Simulation summary

NaCuHgHfO4 in P2/m
functional: HSE06
net moment: 0.00 μB per atom

Pb<sub>2</sub>YSbO<sub>6</sub> in R3, #146
functional: HSEsol
net moment: 0.00 μB per atom

Zn3(BO3)2 in P-1
functional: r²SCAN+rVV10
net moment: 0.00 μB per atom

Sr<sub>23</sub>CdSi<sub>8</sub>O<sub>40</sub> in P4, #75
functional: r2SCAN
net moment: 0.00 μB per atom